Calculated properties

Calculations on 211 MAX phase Ta2AlC with PBEsol + SOC yield an ω_p of 4.8 eV, an RMS Fermi speed of 0.57 ×10⁶ m/s, a Fermi-level density of states g(E_F) summed over spin of 0.38 per eV per atom, an electron-phonon coupling parameter λ_ep of 0.33, a λ_tr of 0.34 and a λ_tr-weighted median phonon energy of 19 meV.
With PBEsol, we obtain for MnIr5 (Cmmm) a ħω_p (majority spin) of 5.5 eV, a N(E_F) for majority spin of 0.45 per eV per atom, a majority-spin electron–phonon coupling constant λ of 0.44, a λ_tr (majority spin) of 0.47, a spin-resolved plasma frequency (minority channel) of 4.0 eV and a minority-spin density of states at the Fermi level of 0.31 per eV per atom.
Calculations on YNi6Ge4 (No. 187) with r²SCAN yield an ω_p of 3.1 eV, an RMS Fermi speed of 0.29 ×10⁶ m/s, a Fermi-level density of states g(E_F) summed over spin of 0.61 per eV per atom, an electron-phonon coupling parameter λ_ep of 0.33, a λ_tr of 0.33 and a λ_tr-weighted median phonon energy of 18 meV.
With r²SCAN, we obtain for NiCu3 (Pm-3m) an ω_p of 6.2 eV, an RMS Fermi speed of 0.60 ×10⁶ m/s, a logarithmic moment ω_ln of the Eliashberg function of 18 meV, an α²F(ω)/ω-weighted RMS phonon energy of 22 meV, a λ⟨ω²⟩ of 51 meV² and a phonon energy at 50% of the integrated e-ph coupling strength λ of 21 meV.